Calculated properties

Formula & Case & Functional & Remark & Site-averaged interlayer electrostatic potential difference φ$_{upper}$ − φ$_{lower}$ [mV] \\
\hline
pair of parallel-oriented WSi$_2$N$_4$ septuple layers stacked AbBcBbA BcCaCcB from bottom to top & strain: +4% biaxial, stacking order: bottom → top, anions: uppercase & HSE06 on r2SCAN+rVV10 geometries & not checked against measurements & 195.0 \\